Calculated properties

Crystal, System, Theory, Remark, Result
Si-H cleavage reaction between the OH⁻ anion and the native oxide layer on Si in aqueous media (cluster model: Si(OSiH3)(SiH3)2-H), "3 further explicit waters, etchant at 1 mol/L, associative path", B3LYP-D4/C-PCM, "this method missed its lab check; rough, as its top isn't a saddle", ΔG at 25 °C from the lower to the upper of the two points defining the ωB97M-V barrier 35.9 kJ/mol
hydroxylated m-HfO2(-111) slab with 2.3 singly coordinated and 2.3 bridge-bonded OH groups per nm² of surface, "Br atom (bonded to Hf, and to Hf of the surface; one of 3 alike) of intact adsorbed HfBr4, coverage 0.76 per nm²", r2SCAN on r2SCAN+rVV10 geometries, "at best metastable, as a reacted form is lower; a bond of the surface opens", "Bader atomic charge q(Br) in the electronic ground state -0.64 e; Bader charge of Br with the core hole (hole charge included) 0.03 e; screening electrons gained by the adsorbate with the core hole (Bader count, which overstates charge transfer) 0.21; CLS_max − CLS_min for Br 3d5/2 over like atoms (initial state) 0.28 eV"
amorphous indium zinc oxide with an atomic In:Zn ratio of 1:3, "O atom (neighbours Zn at 1.89 Å (which has 4 O), Zn at 1.94 Å (4 O), Zn at 1.98 Å (4 O), Zn at 2.08 Å (4 O)), defect-free, quenched sample 2", r2SCAN ΔSCF, not checked against measurements; a learned potential made the glass, O 1s core-level shift (CLS) from the mean O binding energy in the pristine film 0.53 eV
adsorbed N2H4 on bare Mo(110), "coverage 0.89 per nm², intact", r2SCAN+rVV10, -, d_min(N_ads-Mo_surf) 2.29 Å; largest change in N-N bond length on adsorption 0.025 Å; maximum change in N–H bond length upon adsorption 0.009 Å
"bare, unpassivated (0001) surface of the α polymorph of Al2O3", "F atom (bonded to C, and to Al of the surface) of intact adsorbed CF4, coverage 0.73 per nm²", PBEsol ΔSCF on r2SCAN+rVV10 geometries, "its lab check passed, but had no case like this", "F 1s binding energy (referenced to the vacuum level of the adsorbate-free surface, calibrated to one measured line) 695.08 eV"
gaseous PtCl(CO), name: carbonylchloroplatinum, ωB97M-V//ωB97X-D3(BJ), -, Cl 3p character of the orbital vacated on vertical ionization 69 %; Pt 5d character of the orbital vacated on vertical ionization 23 %; r_rms of the orbital vacated on vertical ionisation 1.8 Å
a-InGaZnO (In:Ga:Zn = 5:1:3), "Zn atom (neighbours O at 1.92, 1.93 and 1.94 Å; nearest metal Zn at 2.89 Å; 2.0 Å from the defect) at an O vacancy (charge +1; the missing O was bonded to 2 In and 2 Zn; nearest metals Zn at 2.0 Å, Zn at 2.0 Å, In at 2.5 Å, In at 2.7 Å and Zn at 2.8 Å)", DFT-r2SCAN, a learned potential made the glass; it may ionize in a larger cell; this form is never the stable one in HSE06, s-orbital spin population in the atom's PAW sphere 0.019 electrons; p-projected spin density integrated over the atomic PAW sphere 0.025 electrons; d spin density integrated over the atom's PAW sphere 0.015 electrons
otherwise hydrogen-covered (0001) face of 4H-SiC with bilayer steps, "reaction H(g) + CH3* → CH4(g) (abstraction by a radical) at a surface C atom at a step's edge, a neighbouring C bears H, 2.62 nm² cell", ωB97M-V//r2SCAN+rVV10, not checked against measurements, "reaction energy after desorption of the gaseous product, relative to the separated reactants -1.22 eV"